formula  system  theory  remark  result
amorphous Ga2O3  Ga atom (neighbours O at 1.84, 1.89, 1.90 and 1.90 Å; nearest metal Ga at 3.18 Å; 4.49 Å from the defect) at an O vacancy (charge +1; the missing O was bonded to 4 Ga; nearest metals Ga at 1.8 Å, Ga at 2.2 Å, Ga at 2.2 Å, Ga at 2.3 Å and Ga at 3.4 Å)  HSE06 on r2SCAN geometries  not checked against measurements; a learned potential made the glass; this method's Ga and In couplings were 30 to 70% too small in two measured radicals; the isotropic part lacks core polarization; this form is never the stable one in HSE06  A$_{iso}$(⁶⁹Ga) 30.7 MHz; smallest-magnitude principal component of the ⁶⁹Ga HFC tensor 29.1 MHz; ⁶⁹Ga HFC tensor principal value of intermediate magnitude 29.5 MHz; ⁶⁹Ga hyperfine principal value (largest in magnitude) 33.5 MHz
Ru dissolved interstitially in a-SiCN:H with 39% H  q = +3, E$_F$ = E$_g$/2 above the VBM, average of the lowest-energy sites of all cells  PBEsol on r2SCAN geometries  not checked against measurements; the glass is a bond-switching model; charge or spin leaves the guest in some cells; an electronic state is unsure; the glass settled further in some cells  formation energy with μ_Ru = E(bulk Ru) 7.34 eV; insertion energy relative to an isolated Ru atom -0.43 eV